Calculated properties

r²SCAN gives TiAgGa2 [P4/mmm] a shortest Ag–Ga distance of 2.79 Å and a shortest Ti–Ga distance of 2.79 Å. r²SCAN predicts that La₂PdAgAs₂O₂ [P-4m2, No. 115] has a shortest La–O distance of 2.41 Å, a shortest Ag–As distance of 2.56 Å and a shortest Pd–As distance of 2.56 Å. r²SCAN gives SrTiSn₃ [P6₃/mmc, No. 194] a shortest Ti–Sn distance of 2.80 Å and a shortest Sr–Sn distance of 3.49 Å. r2SCAN+rVV10 predicts that La6As3Se2S [C2/m] has a shortest La–As distance of 3.01 Å, a shortest La–S distance of 3.03 Å and a shortest La–Se distance of 3.08 Å. r2SCAN+rVV10 gives C6H5NO5S [P-1] a shortest O–S distance of 1.45 Å. r²SCAN predicts that CaAu₂GaAl [P4/nmm, No. 129] has a shortest Au–Al distance of 2.48 Å, a shortest Au–Ga distance of 2.62 Å and a shortest Ca–Au distance of 3.31 Å. r²SCAN gives Ca₃Zn₂Al₄ [C2/m, No. 12] a shortest Zn–Al distance of 2.64 Å and a shortest Ca–Al distance of 3.06 Å. r2SCAN+rVV10 gives C2H7CuNO6P2 [P21/c] a shortest H–O distance of 1.02 Å, a shortest N–H distance of 1.03 Å, a shortest H–C distance of 1.09 Å, a shortest P–O distance of 1.50 Å and a shortest Cu–O distance of 1.93 Å. r²SCAN predicts that Mg8Pt2In [C2/m] has a shortest Mg–Pt distance of 2.60 Å and a shortest Mg–In distance of 3.01 Å. r²SCAN gives ordered Ta₂.₅Nb₀.₅Sb [P-4m2, No. 115] a shortest Ta–Nb distance of 2.63 Å, a closest Ta–Ta contact distance of 2.63 Å and a shortest Ta–Sb distance of 2.94 Å. r²SCAN gives TiRuIrIn [F-43m, No. 216] a shortest Ru–In distance of 2.72 Å, a shortest Ti–Ir distance of 2.72 Å and a shortest Ti–Ru distance of 2.72 Å. r²SCAN predicts that Ru₅Rh₇ [Cmmm, No. 65] has a shortest Ru–Rh distance of 2.62 Å and a closest Rh–Rh contact distance of 2.64 Å. r²SCAN predicts that Pd6B [C2/c] has a shortest Pd–B distance of 2.05 Å. r²SCAN predicts that Ca₃Ag₃Zn [C2/m, No. 12] has a shortest Ag–Zn distance of 2.59 Å, a closest Ag–Ag contact distance of 2.79 Å and a shortest Ca–Ag distance of 3.14 Å. r2SCAN+U predicts that Cu₃Fe₄CmO₁₂ [Im-3, No. 204] has a shortest Cu–O distance of 1.87 Å, a shortest Fe–O distance of 2.00 Å and a shortest Cm–O bond length of 2.60 Å. r²SCAN gives ReTc [P-6m2] a shortest Re–Tc distance of 2.72 Å.